Calculated properties

When the SnS2/Al2Se3 heterobilayer with polar α-In2Se3-type Al2Se3 (1×1 on 1×1 cells, the polar layer strained to fit, the polar layer's dipole towards SnS2, which lies on its fourfold side) is calculated with HSE06-D3(BJ) on r2SCAN+rVV10 geometries (remark: not checked against measurements; rough, as the gap is nearly or fully closed), the electrostatic potential step ΔV (upper minus lower vacuum) is 1.937 V.
When a C atom (in C10H14CuO4; bonded to H and 2 C, and to Cu of the surface) of the adsorbed product of the step Cu(acac)2 → Cu(acac)* + acac* on adsorbate-free Cu(111) (coverage 1.14 per nm²) is calculated with r2SCAN ΔSCF on r2SCAN+rVV10 geometries (remark: not checked against measurements; the product may have lower forms), the work-function-corrected C 1s binding energy shift vs. C with 4 bonded H neighbours in CH4 vapour (Φ of the adsorbate-free surface added) is -2.13 eV, the carbon 1s chemical shift (initial-state part, relative to carbon bonded to 4 H in CH4 vapour, after adding the work function of the surface without adsorbates) is 1.58 eV and the final-state (FS) term of the C 1s CLS (ref. C bound to 4 H in CH4 gas, adsorbate-free surface WF added) is -3.71 eV.
When a surface O atom (bonded to 2 Si, and to Zr of the adsorbate; 0.6 Å below the adsorbate-free surface's top heavy atom) beside intact adsorbed ZrCp(NMe2)3 on dried amorphous SiO2 substrate with exposed, strained silicon sites and 1.4 × 10¹⁴ free OH groups per cm² (coverage 0.69 per nm²) is calculated with r2SCAN on r2SCAN+rVV10 geometries (remark: one small patch, and a learned potential made the glass; the surface is metastable, as it has a lower form; partly dissociated, with a bond stretched by over 18%; at best metastable, as a reacted form is lower), the net Bader charge of the oxygen atom in the ground state is -1.51 e and the final-state partial charge on O from Bader analysis, including the charge of the core hole is -0.91 e.
We ran r2SCAN on HSE06 geometries on a beryllium-vacancy complex (BeC–VC) in cubic diamond (carbon) (charge -3, spin 1/2, about Cs symmetry, nucleus: C with 3 C at 1.51 to 1.53 Å and 1 Be at 1.78 Å, 2.96 Å from the atom with the most spin, mean of 2 alike) and found that its integrated spin magnetization in the atom's Voronoi volume is 0.066 electrons.
When gaseous TeI4 (name: tellurium tetraiodide) is calculated with G0W0@ωB97X-D3(BJ)//ωB97X-D3(BJ), the ionization energy of occupied level 1, counted from the highest, degenerate levels grouped is 8.7 eV.
When an O atom (bonded to 3 Al at 1.77 to 1.80 Å; 2.5 Å from the defect's centre; 3.7 Å into the amorphous Al2O3 from the interface) at interstitial O (charge -2; 2.8 Å into the amorphous Al2O3 from the interface) in a stack of amorphous InGa3Zn2O8 with an amorphous Al2O3 overlayer is calculated with HSE06 ΔSCF (remark: atoms' shifts narrowly missed their lab check; one small model of the interface; includes a wider rearrangement of the stack), the O 1s core-level shift (CLS) referenced to the same atom in the defect-free cell is -0.98 eV.
We ran HSE06 on r2SCAN geometries on an O atom (bonded to 3 Ga; 2.95 Å from the defect) at an O vacancy holding one H (charge -1; as H on metal; the missing O was bonded to 1 In, 1 Ga and 1 Zn; nearest metals Zn at 2.2 Å, Ga at 2.2 Å, In at 2.5 Å, Ga at 2.8 Å and Zn at 3.1 Å) in amorphous phase of In-Ga-Zn-O with 1:4:1 cation stoichiometry (remark: such values missed their lab check; a learned potential made the glass; it may ionize in a larger cell; metals trap two of the electrons, and in HSE06 such forms are almost never as stable as charge +1; the sign means little, as η is near 1) and found that its C_Q (e²qQ/h) of ¹⁷O is 4.00 MHz.
We ran HSE06 ΔSCF on r2SCAN+rVV10 geometries on a surface Ti atom (bonded to 5 O, and to O of the adsorbate; 0.8 Å below the adsorbate-free surface's top heavy atom; one of 2 alike) beside intact adsorbed RuO4 on pristine anatase TiO2(101) (coverage 0.86 per nm²) (remark: its lab check passed, but had no case like this; less sure for a transition metal in a compound) and found that its binding energy offset of the titanium 2p3/2 photoemission peak from the substrate's own peak is -0.16 eV.
When GaSb:Bi (F-43m, N_Bi = 5.5×10²⁰ cm⁻³, 3.12% of Sb sites) (periodic array of neutral dopants, at the undoped r2SCAN+rVV10 lattice, no spin-orbit coupling) is calculated with LAK on r2SCAN geometries (remark: not checked against measurements), the energy shift of the top of the valence band on doping, with the cores of the host atoms lined up is 0.021 eV, the Bloch spectral weight of the VB edge is 100 %, the Bi contribution to the valence band maximum is 2.6 %, the E_C(doped) − E_C(undoped) with the host cores aligned is -0.034 eV, the spectral weight retained by the conduction band edge is 99 % and the Bi-projected weight of the conduction-band edge is 3.2 %.
When the complex formed by a gold substitutional and an indium substitutional (AuSi–InSi) in Si (silicon) (charge +1, spin 1/2, about Cs symmetry, nucleus: Si with 3 Si at 2.33 to 2.37 Å and 1 Au at 2.43 Å, 4.15 Å from the atom with the most spin, mean of 2 alike) is calculated with PBEsol on HSE06 geometries, the integrated spin magnetization in the atom's Voronoi volume is 0.054 electrons.
We ran ωB97M-V//ωB97X-D3(BJ) on the gas-phase addition reaction of CrO2Cl2 with NH3 giving Cr(NH2O)(OH)Cl2 (remark: not checked against measurements) and found that its enthalpy of reaction at 298 K is -103.3 kJ mol⁻¹, its Gibbs free energy of reaction at 100 °C and 1 bar is -55.0 kJ mol⁻¹, its Gibbs free energy of reaction at 200 °C and 1 bar is -42.0 kJ mol⁻¹, its Gibbs free energy of reaction at 300 °C and 1 bar is -29.2 kJ mol⁻¹ and its Gibbs free energy of reaction at 400 °C and 1 bar is -16.6 kJ mol⁻¹.
We ran r2SCAN on r2SCAN+rVV10 geometries on 2H-phase MoSe2 (P63/mmc) with 4.17% Mn-for-Mo substitution (dopant concentration 6.7×10²⁰ cm⁻³) (bulk layered crystal, periodic array of neutral dopants, at the undoped r2SCAN+rVV10 lattice, site symmetry mm2, no spin-orbit coupling) (remark: not checked against measurements; another form is close in energy, and other methods may prefer it; one dopant per cell can't show mixed charge states) and found that its number of itinerant carriers in the host bands per dopant is 0.00.
When Ir solute atom in the [001]-tilt Σ5 (310) symmetric grain boundary of bcc Mo (substituting for Mo 1.2 Å from the boundary plane, one solute atom per 0.78 nm²) is calculated with r2SCAN meta-GGA (remark: this method missed its lab check), the ΔE_seg (bulk Mo substitutional reference, negative = exothermic segregation) is -0.85 eV.
When InP:Sb (F-43m, N_Sb = 3.1×10²⁰ cm⁻³, 1.56% of P sites) (periodic array of neutral dopants, at the undoped r2SCAN+rVV10 lattice, no spin-orbit coupling) is calculated with TASK on r2SCAN geometries (remark: not checked against measurements), the number of itinerant carriers in the host bands per dopant is 0.00.
We ran RPBE on rescaled r2SCAN geometries on a free-standing 0.36 nm thick (101) film of Ru2Al3 (No. 139) (6 atomic layers, both faces Al-terminated and cut 0.58 Å above the next Al layer) (remark: this method missed its lab check on elements' work functions; partly reconstructed from the ideal cut) and found that its Φ is 3.66 eV.
We ran harmonic transition-state theory on rev-vdW-DF2 on the reaction Ir(CH2CHCHCH2)(Cp)* → Ir(CH2CHCCH2)(Cp)* + H* on Ir(211) precovered with 7.7 CO per nm² (1.82 nm² cell) (remark: this method missed its lab check on clean surfaces' barriers; may be too fast, as any rise to the separated fragments isn't counted) and found that its log10 of the forward rate constant in s⁻¹ at 200 °C is 5.3, its log10 of the forward rate constant in s⁻¹ at 300 °C is 6.7, its log10 of the forward rate constant in s⁻¹ at 400 °C is 7.8 and its log10 of the probability of reaction per impinging gas molecule at 300 °C, provided the layer does not block it is 0.0.